Within Boltzmann equation in r2SCAN+U, with Mg's mass set to 50.9, MgV2O3 (space group P-3m1) (temperature: 300, mass of: Mg, mass: 50.9) (remark: without scattering by spins) is found to have a r2SCAN+U phonon thermal conductivity in the b direction at 300 K from the Boltzmann transport equation with one element's atomic mass changed of 28.28 W/(m·K) and a κL along c at 300 K (r2SCAN+U BTE, modified mass for one element) of 24.12 W/(m·K).
Within Boltzmann equation in r2SCAN+U, with O's mass set to 48, Mo2O3 (space group R-3c) (temperature: 300, mass of: O, mass: 48.0) (remark: without scattering by spins) is found to have a r2SCAN+U phonon thermal conductivity in the b direction at 300 K from the Boltzmann transport equation with one element's atomic mass changed of 18.69 W/(m·K) and a κL along c at 300 K (r2SCAN+U BTE, modified mass for one element) of 32.59 W/(m·K).
Within Boltzmann equation in r2SCAN+U, with Al's mass set to 58.9, AlCr(BO3)2 (space group R-3) (temperature: 300, mass of: Al, mass: 58.9) (remark: without scattering by spins) is found to have a r2SCAN+U phonon thermal conductivity in the b direction at 300 K from the Boltzmann transport equation with one element's atomic mass changed of 34.13 W/(m·K) and a κL along c at 300 K (r2SCAN+U BTE, modified mass for one element) of 29.53 W/(m·K).
Within Boltzmann equation in r2SCAN+U, with Mg's mass set to 65.4, Cu4MgTa3O12 (space group R3) (temperature: 300, mass of: Mg, mass: 65.4) (remark: without scattering by spins) is found to have a r2SCAN+U phonon thermal conductivity in the b direction at 300 K from the Boltzmann transport equation with one element's atomic mass changed of 4.45 W/(m·K) and a κL along c at 300 K (r2SCAN+U BTE, modified mass for one element) of 4.65 W/(m·K).
vanadium(II) oxide (VO) (space group Pmmn) (temperature: 300, mass of: O, mass: 51.0) was studied in Boltzmann equation in r2SCAN+U, with O's mass set to 51 (remark: without scattering by spins), where its r2SCAN+U phonon thermal conductivity in the b direction at 300 K from the Boltzmann transport equation with one element's atomic mass changed equals 60.37 W/(m·K) and its κL along c at 300 K (r2SCAN+U BTE, modified mass for one element) equals 59.61 W/(m·K).